First-principles data

K$_4$Rb$_2$S$_3$ in Ama2; r2SCAN; calculated density: 2.47 g cm⁻³; energy relative to competing phases: 15 meV per atom; E$_{coh}$: 2.77 eV per atom
Sc2CoGa8 in P4/mmm; r2SCAN; calculated density: 6.60 g cm⁻³; energy relative to competing phases: -3 meV per atom; E$_{coh}$: 3.69 eV per atom; total DOS at the Fermi energy: 0.32 per eV per atom
KHSO$_4$ in P2$_1$; r²SCAN+rVV10; magnetization M: 0.00 μB/atom
Ba2VSi2O7I in P4bm; r²SCAN+U; magnetization M: 0.00 μB/atom